r²SCAN gives H interstitial near the amorphous HfO₂/amorphous In₂O₃ interface (d = 0.6 Å from interface 1 into a-In₂O₃, bonding: 1 O (q = +1), 2 Hf + 1 In (q = -1)) (remark: one site in one model; one charge is only metastable; its depth differs with its charge; the same calculation in HSE06 missed its lab check) an ε(+1/0) − E_VBM, a-In₂O₃ of 4.49 eV and an ε(+1/-1) − E_VBM, a-In₂O₃ of 2.53 eV.